First-principles data

crystal  system  theory  remark  ¹⁷O NMR quadrupolar coupling parameter C_Q [MHz]
InGaZnO₄ with an amorphous structure  O atom (bonded to 1 In and 2 Ga; 2.91 Å from the defect) at interstitial H (charge -1; as H on metal; nearest metals Ga at 1.7 Å, Zn at 1.7 Å, Ga at 3.0 Å, In at 3.3 Å and Ga at 3.4 Å)  LAK on r2SCAN geometries  such values missed their lab check; a learned potential made the glass; the structure isn't a minimum in HSE06; usually not the lowest form at this charge  5.25